[DFT-HSE06] Sr6Si2O (P21/c), (010) surface, ending in Sr over Sr and Si, from the bulk band edges: E_vac − E_VBM = 2.06 eV
[DFT-r2SCAN] YWN3 (100) (P2_1/m), outermost layer N, subsurface Y, from the bulk band edges: E_vac − E_VBM = 5.10 eV
[DFT-HSE06] La2Si2O7 (lanthanum pyrosilicate) (C2/m), (110) face, outermost layer 2 O, subsurface La, from the bulk band edges: E_vac − E_VBM = 6.76 eV
[DFT-HSE06] MgNiO2 (P4/mmm), (210) surface, ending in MgO over NiO, from the bulk band edges: E_vac − E_VBM = 5.60 eV
[r2SCAN+rVV10] CdBeTe2 (110) (Pmc2_1), outermost layer CdBeTe, subsurface Te, from the bulk band edges: E_vac − E_VBM = 5.23 eV
[DFT-HSE06] Ag2RuO2F4 (C2/m), (001) surface, ending in O over Ag, from the bulk band edges: E_vac − E_VBM = 7.24 eV
[DFT-r2SCAN] InGa3O6 (P-1), (011) surface, ending in Ga over O, from the bulk band edges: E_vac − E_VBM = 8.24 eV
[DFT-r2SCAN] Cu10Hg3Zn2Sn5S20 (001) (C2), outermost layer Hg, subsurface S, Cu, S, Sn and S, from the bulk band edges: E_vac − E_VBM = 5.65 eV
[r2SCAN+rVV10] Ca4MgSe5 (10-17) (R-3m), outermost layer half a plane of Se, subsurface Ca, Se, Ca, Se and Mg, from the bulk band edges: E_vac − E_VBM = 5.18 eV
[DFT-r2SCAN] gahnite (zinc aluminate), (111) face, outermost layer half a plane of Al, subsurface Zn, from the bulk band edges: E_vac − E_VBM = 4.80 eV
[DFT-r2SCAN] BiMg2O2(PO4) (Cmcm), (221) face, outermost layer O, subsurface O, from the bulk band edges: E_vac − E_VBM = 7.26 eV
[DFT-HSE06] Zn2InTaN4 (120) (Pmn2_1), outermost layer ZnN, subsurface In, N and ZnN, from the bulk band edges: E_vac − E_VBM = 6.00 eV
[DFT-HSE06] SiSeS (Ima2), (010) surface, ending in Se over S, from the bulk band edges: E_vac − E_VBM = 6.47 eV
[r2SCAN+rVV10] In4As3P (010) (Pmm2), outermost layer InAs, subsurface InAs and InP, from the bulk band edges: E_vac − E_VBM = 5.09 eV
[DFT-HSE06] C16H12CdN10S2 (011) (P-1), outermost layer H, subsurface CH, from the bulk band edges: E_vac − E_VBM = 6.30 eV
[DFT-HSE06] Al8SbAs7 (100) (F-43m), outermost layer half a plane of Al, subsurface SbAs3, from the bulk band edges: E_vac − E_VBM = 5.49 eV
[DFT-r2SCAN] tolovkite (IrSbS) (P2_13), (100) face, outermost layer SbS, subsurface Ir, from the bulk band edges: E_vac − E_VBM = 5.61 eV
[DFT-HSE06] MnAlF5 (110) (Cmcm), outermost layer 2 F, subsurface Al, from the bulk band edges: E_vac − E_VBM = 7.81 eV
[r2SCAN+U] Sr2FeTaO6 (P21/c), (10-1) surface, ending in 2 O over O, from the bulk band edges: E_vac − E_VBM = 6.47 eV
[DFT-HSE06] Cs3W2Cl9 (0001) (P6_3/mmc), outermost layer Cs, subsurface 3 Cl, from the bulk band edges: E_vac − E_VBM = 5.26 eV
[DFT-HSE06] Li4TeO5 (1-13) (P-1), outermost layer Li4TeO5, subsurface Li4TeO5, from the bulk band edges: E_vac − E_VBM = 7.45 eV
[DFT-HSE06] Bi2TiO5 (101) (Pnma), outermost layer O, subsurface Ti and 2 O, from the bulk band edges: E_vac − E_VBM = 6.16 eV
[r2SCAN+rVV10] BaGaAlSe4 (110) (P4/nbm), outermost layer half a plane of Ba, subsurface Se, from the bulk band edges: E_vac − E_VBM = 4.25 eV
[DFT-HSE06] CsDyZnSe3 (Cmcm), (130) surface, ending in Zn over Cs, from the bulk band edges (remark: 4f levels left out): E_vac − E_VBM = 5.22 eV